[r²SCAN+rVV10] amorphous carbon-doped silicon oxide (SiCOH) with a methyl/Si molar ratio of unity (represented by Si22C22O33H66), one NO molecule, at the migration bottleneck of one glass model, centred 1.91 Å from the nearest atom before gas insertion, tightest contact 2.50 Å from guest O to host H (remark: not checked against measurements; the glass is a bond-switching model; the search can miss sites where the gas takes an electron or reacts; the top is approximate, as no saddle converged): barrier to permeation (highest point of the easiest path through the glass, relative to the free gas) = -0.02 eV, barrier to diffusion (highest point of the easiest path through the glass, relative to the lowest site) = 0.25 eV, zero-point correction to the barrier to permeation = 0.03 eV
[HSE06 hybrid DFT] Si, S_Si–Cl_i complex, most stable geometry for each charge state (remark: it may have changed its form): change in formation energy at -2% biaxial strain in the (001) plane in the most favourable orientation (charge +1, Fermi level at the valence band top) = 311 meV
[rev-vdW-DF2//r²SCAN+rVV10] fluorinated rutile SnO2(110), with 9.3 F per nm², reaction Sn* + 4 F* + 2 PMe3(g) → Sn vacancy + SnF4(PMe3)2(g) at a top Sn atom (originally bonded to 5 O and 1 F), 1.29 nm² cell (remark: not checked against measurements; sensitive to the slab's thickness): overall reaction energy per atom removed = 2.28 eV
[DD-PBE0 on HSE06 geometries] ordered Hf0.5Zr0.5O2 [Pc], N_O–Ta_Hf complex, ferroelectric orthorhombic phase with alternating (001) planes of Hf and Zr, q = +1, S = 1/2, at the O site neighboring 2 Hf and 1 Zr at 2.11 Å on average, near-C1 symmetry (remark: this charge is never the stable one): net spin on all the Hf atoms = 0.00 electrons, net spin on all the N atoms = 0.82 electrons, net spin on all the O atoms = 0.20 electrons, net spin on all the Ta atoms = -0.01 electrons, net spin on all the Zr atoms = -0.01 electrons